Calculated properties

Crystal  System  Theory  Remark  Decadic logarithm of the reactive sticking coefficient at 300 °C in the absence of blocking by the layer
the reaction H2O* → OH* + H* on Mo(321) precovered with 7.2 Br per nm²  1.11 nm² cell  harmonic transition-state theory on optB88-vdW//rev-vdW-DF2  the same calculation in rev-vdW-DF2 missed its lab check on clean surfaces' barriers; any barrier to entering the layer is left out  -0.9
surface step chd* → cyclo[CH₂CHCHCHCHCH]* + H* on the Ru(0001) surface carrying 4.9 preadsorbed C₂H₅ per nm²  1.02 nm² cell, chd: 1,3-cyclohexadiene  harmonic transition-state theory on optB88-vdW//rev-vdW-DF2  the same calculation in rev-vdW-DF2 missed its lab check on clean surfaces' barriers; the layer has a lower arrangement that the search missed; the layer rearranges into a higher form than its reference, and a lower one may exist; the search may have missed a lower arrangement of the layer; any barrier to entering the layer is left out; may be too fast, as any rise to the separated fragments isn't counted  -1.4